LiMgCd (space group Cmcm); r2SCAN; density 4.11 g/cm³; cohesive energy 1.65 eV/atom; states at Fermi level 0.266 per eV per atom
AcSeBr (space group P21/c); r2SCAN+rVV10; density 6.01 g/cm³; energy above competing phases 31 meV/atom; cohesive energy 5.03 eV/atom
Nb5Se2 (space group I4/mmm); r2SCAN+rVV10; density 7.83 g/cm³; energy above competing phases 14 meV/atom; cohesive energy 6.14 eV/atom; states at Fermi level 0.62 per eV per atom
Y2Ga3 (space group Cmcm); r2SCAN; density 5.81 g/cm³; energy above competing phases 0 meV/atom; cohesive energy 4.12 eV/atom; states at Fermi level 0.42 per eV per atom
ZrNb2H6 (space group Immm); r2SCAN+rVV10; density 6.36 g/cm³; energy above competing phases 9 meV/atom; cohesive energy 4.13 eV/atom; states at Fermi level 0.26 per eV per atom
Gd5Y3O12 (space group C2); r2SCAN; density 6.69 g/cm³; energy above competing phases 1 meV/atom; cohesive energy 7.10 eV/atom
Zr2Al3 (space group Fdd2); r2SCAN; density 4.70 g/cm³; energy above competing phases 8 meV/atom; cohesive energy 5.00 eV/atom; states at Fermi level 0.49 per eV per atom [observed: density = 4.7 g/cm³ (X-ray density)]
ScIr3B (space group Pm-3m); r2SCAN; density 15.05 g/cm³; cohesive energy 7.02 eV/atom; states at Fermi level 0.42 per eV per atom
BaSrNiWO6 (space group F-43m); r2SCAN+U; density 7.32 g/cm³; energy above competing phases 11 meV/atom
Sc2RuIn (space group Fm-3m); r2SCAN; density 6.68 g/cm³; energy above competing phases 142 meV/atom; cohesive energy 4.70 eV/atom; states at Fermi level 0.53 per eV per atom
zincblende CdTe (space group F-43m); r2SCAN; density 5.66 g/cm³; energy above competing phases -336 meV/atom; cohesive energy 2.24 eV/atom [observed: density = 5.85 g/cm³ (polycrystal, hot-pressed), cohesive energy = 2.08 eV per atom (β, 298 K)]
LiCuIn2Se4 (space group I-4); r2SCAN; density 5.05 g/cm³; energy above competing phases 4 meV/atom; cohesive energy 3.35 eV/atom
SrZrO3 (space group Pnma); r2SCAN+rVV10; density 5.47 g/cm³; energy above competing phases -41 meV/atom; cohesive energy 6.95 eV/atom [observed: density = 5.48 g/cm³]
LiFeP (space group P4/nmm); r2SCAN; density 3.96 g/cm³; energy above competing phases 20 meV/atom; states at Fermi level 0.41 per eV per atom
AgCo4GaSe8 (space group F-43m); r2SCAN; density 6.52 g/cm³; energy above competing phases 12 meV/atom; cohesive energy 3.59 eV/atom
Y2HgO4 (space group P-3m1); r2SCAN; density 6.62 g/cm³; energy above competing phases -18 meV/atom; cohesive energy 5.77 eV/atom